First-principles data

At the PBEsol level, polar orthorhombic ZrO2 (+2.4% [001] uniaxial strain, lateral dimensions fixed) shows a mean distance to the nearest neighbour of 2.076 Å, a shortest distance from O to its first shell of neighbours of 2.043 Å and a longest distance from O to its first shell of neighbours of 2.275 Å.

At the rev-vdW-DF2 level, Sn2ReMoSe8 (P3m1) (using the MoReSn2S8 cell parameters) shows a mean distance to the nearest neighbour of 2.618 Å and a mean distance from the Se site to its 3 nearest neighbours of 2.623 Å.